Crystal, Space group, Case, Method, Result
Ca2Ru3O8, C2/m, "(110) surface, 14.9 Å film", HSE03, net magnetic moment 0.26 μB per atom
B1 C1 Co5 Ga1, "Imm2, #44", -, MACE-MPA-0 (machine-learned potential), bulk modulus 207 GPa
(101̄0)-oriented Hg2 U1 surface, "P6/mmm, #191", d_slab = 8.8 Å, DFT (LDA), work function 4.76 eV
skutterudite BaRu₄Sb₁₂, -, "Fe_Ru, sublattice concentration 1/8", DFT-PBEsol, substitution energy 0.50 eV